First-principles data

AlInN$_{2}$ in Pna2$_{1}$ / HSE06 / calculated energy gap 2.78 eV; vs experiment: Al0.5In0.5N (alloy, wurtzite, P63mc): optical gap 2.56 eV (film, sputtered on sapphire, degenerate n-type 10^20-10^21 cm-3, Burstein-Moss shifted)
cubic YN(100) grown on cubic LiI(100) / r2SCAN+rVV10 / work of separation W$_{sep}$ 0.407 J m⁻² / shortest interfacial contact distance 1.98 angstrom / interface dipole (ID) -0.195 eV
cubic RuAl(100) grown on cubic CsPbCl$_{3}$(100), fit 3 / r2SCAN+rVV10 (remark: this method failed a lab check: work of separation) / work of separation W$_{sep}$ 1.46 J m⁻²
hexagonal MoSe$_{2}$(0001) on top of tetragonal ZnCN$_{2}$(110) / r2SCAN+rVV10 with HSE06 band edges / VBO (MoSe$_{2}$ relative to ZnCN$_{2}$) 2.04 eV / CBO (MoSe$_{2}$ relative to ZnCN$_{2}$) -1.48 eV
cubic GaAs(110) on top of cubic ZrOS(110) / r2SCAN+rVV10 with HSE06 band edges / VBO (GaAs relative to ZrOS) 2.02 eV / CBO (GaAs relative to ZrOS) -0.152 eV
orthorhombic CoAsS(010) grown on cubic Ge(100) / r2SCAN+rVV10 / work of separation W$_{sep}$ 1.40 J m⁻² / shortest interfacial contact distance 2.38 angstrom / interface dipole (ID) 0.763 eV
hexagonal CuS(0001) grown on orthorhombic Ag$_{3}$PS$_{4}$(010) / r2SCAN+rVV10 / shortest interfacial contact distance 2.25 angstrom
In$_{0.3125}$Al$_{0.3125}$Ga$_{0.375}$As$_{0.75}$Sb$_{0.25}$–AlAsSb (87.5% Sb) heterointerface, pseudomorphic on GaAs$_{0.3125}$Sb$_{0.6875}$(001) / HSE06 + SOC / CBO (AlAs$_{0.125}$Sb$_{0.875}$ relative to In$_{0.3125}$Al$_{0.3125}$Ga$_{0.375}$As$_{0.75}$Sb$_{0.25}$) 0.562 eV / VBO (In$_{0.3125}$Al$_{0.3125}$Ga$_{0.375}$As$_{0.75}$Sb$_{0.25}$ relative to AlAs$_{0.125}$Sb$_{0.875}$) -0.126 eV / calculated E$_{g}$(In$_{0.3125}$Al$_{0.3125}$Ga$_{0.375}$As$_{0.75}$Sb$_{0.25}$) 0.876 eV / calculated E$_{g}$(AlAs$_{0.125}$Sb$_{0.875}$) 1.31 eV